Simulation summary

Task: estimate the r2SCAN result for Nb₄MoMn (P4/mmm, no. 123).
Answer: E_f 0.0 eV per atom